Calculated properties

crystal & space group & system & functional & remark & result \\
\hline
β-Si3N4 & P63/m & vacancy of Si, charge 0, spin 1, about Cs symmetry, nucleus: N with 3 Si at 1.73 to 1.74 Å, 2.73 Å from the atom with the most spin, mean of 2 alike & HSE & - & isotropic ¹⁴N hyperfine coupling a 1.72 MHz; axial ¹⁴N hyperfine coupling b (A∥ = a + 2b) 1.07 MHz; quadrupole coupling eQVzz/h of ¹⁴N -2.09 MHz; field-gradient asymmetry η 0.22; net spin on the atom (in its Voronoi cell) 0.036 electrons; net s spin on the atom (in its PAW sphere) 0.002 electrons \\
wurtzite aluminium nitride & No. 186 & chlorine replacing nitrogen, charge +1, spin 1/2, about Cs symmetry, nucleus: N with 4 Al at 1.85 to 1.90 Å, 3.21 Å from the atom with the most spin & PBEsol on HSE06 geometries & - & isotropic ¹⁴N hyperfine coupling a 30.6 MHz; axial ¹⁴N hyperfine coupling b (A∥ = a + 2b) 1.91 MHz; quadrupole coupling eQVzz/h of ¹⁴N -0.09 MHz; net spin on the atom (in its Voronoi cell) 0.055 electrons \\
orthorhombic disilicon dinitride oxide & No. 36 & complex formed by hydrogen in an interstitial position and a nitrogen antisite on the oxygen site, charge +1, spin 1/2, about Cs symmetry, nucleus: N with 3 Si at 1.70 to 1.74 Å, 2.7 Å from the atom with the most spin, mean of 2 alike & DD-PBE0 on HSE06 geometries & - & isotropic ¹⁴N hyperfine coupling a 8.52 MHz; axial ¹⁴N hyperfine coupling b (A∥ = a + 2b) 6.25 MHz; quadrupole coupling eQVzz/h of ¹⁴N -1.52 MHz; net spin on the atom (in its Voronoi cell) 0.111 electrons \\
wurtzite GaN & P63mc & As on Ga's site, charge +1, spin 1/2, about C3v symmetry, nucleus: N with 1 As at 1.91 Å and 3 Ga at 1.99 to 2.01 Å, 3.36 Å from the atom with the most spin, mean of 3 alike & HSE & this charge is never the stable one & isotropic ¹⁴N hyperfine coupling a 47.9 MHz; axial ¹⁴N hyperfine coupling b (A∥ = a + 2b) 5.40 MHz; quadrupole coupling eQVzz/h of ¹⁴N 1.89 MHz; field-gradient asymmetry η 0.02; net spin on the atom (in its Voronoi cell) 0.109 electrons; net s spin on the atom (in its PAW sphere) 0.016 electrons \\